First-principles data

Q: What does DFT-r2SCAN give for TiMo2C2 (01-18) (space group R-3m)?
A: The electron work function is 3.92 eV.

Task: estimate the DFT-r2SCAN result for ScHfAu2 (110) (space group Fm-3m).
Answer: electron work function 3.87 eV

Task: estimate the DFT-r2SCAN result for Zr5Mo (111) (space group C2/m).
Answer: electron work function 3.53 eV

Q: What does DFT-r2SCAN give for Ta2MnB2 (221) (space group P4/mbm)?
A: The electron work function is 4.24 eV.